First-principles data

According to SevenNet-l3i5 (machine-learned potential), BaAl2Hf2O8 [P-3, trigonal] has a min. optical phonon freq. at Γ (imag. as negative) of 54.10 cm⁻¹.

At the HSE06 level, ecandrewsite (zinc metatitanate) (+3% (0001) biaxial strain) shows an ε_zz (z normal to the (0001) plane) of -2.224 %.